| Formula | System | Functional | Remark | Molecular adsorption energy (negative if bound) [eV] |
|---|---|---|---|---|
| amorphous SiO2 with 4.1 OH per 100 Å² of surface | trimethylindium adsorbed on a full inhibitor layer of (dimethylamino)trimethylsilane (bound by SiMe3(NMe2) + H* → SiC3H9* + C2H7N; 2.8 per nm²), less one molecule per cell,, cell footprint 1.45 nm² | optB88-vdW//r2SCAN+rVV10 | not checked against measurements; one patch of a glass that a learned potential made; the slab has a lower form | -0.76 |